Calculated properties

| Crystal | Theory | Result |
|---|---|---|
| ZnS0.0625Se0.8125Te0.125/ZnS0.0625Se0.9375 on ZnS0.0625Se0.8125Te0.125(110) | HSE06+SOC | band offset CBM(ZnS₀.₀₆₂₅Se₀.₉₃₇₅) − CBM(ZnS₀.₀₆₂₅Se₀.₈₁₂₅Te₀.₁₂₅) -0.0503 eV; band offset VBM(ZnS₀.₀₆₂₅Se₀.₈₁₂₅Te₀.₁₂₅) − VBM(ZnS₀.₀₆₂₅Se₀.₉₃₇₅) 0.242 eV; calculated band gap Eg of ZnS₀.₀₆₂₅Se₀.₈₁₂₅Te₀.₁₂₅ 2.07 eV; calculated band gap Eg of ZnS₀.₀₆₂₅Se₀.₉₃₇₅ 2.26 eV |
| ZnₓCd₁₋ₓSe (x = 0.25)–Cd₀.₆₂₅Mg₀.₃₇₅S₀.₆₈₇₅Se₀.₃₁₂₅ heterointerface on a (001) InP substrate | HSE06+SOC | band offset CBM(Cd₀.₆₂₅Mg₀.₃₇₅S₀.₆₈₇₅Se₀.₃₁₂₅) − CBM(Zn₀.₂₅Cd₀.₇₅Se) 0.318 eV; band offset VBM(Zn₀.₂₅Cd₀.₇₅Se) − VBM(Cd₀.₆₂₅Mg₀.₃₇₅S₀.₆₈₇₅Se₀.₃₁₂₅) 0.672 eV; calculated band gap Eg of Zn₀.₂₅Cd₀.₇₅Se 1.51 eV; calculated band gap Eg of Cd₀.₆₂₅Mg₀.₃₇₅S₀.₆₈₇₅Se₀.₃₁₂₅ 2.50 eV |